DFT results

Compound & Symmetry & Functional & Effective mass of conduction electrons within the a–b plane [m_e] & Effective electron mass in the c direction [m_e] \\
\hline
Cs$_3$Pb$_2$MgF$_9$ & P-3m1 & r²SCAN & 0.89 & 0.57 \\
Fr2VCl5 & P4/mmm & r2SCAN+U+rVV10 & 26 & 32 \\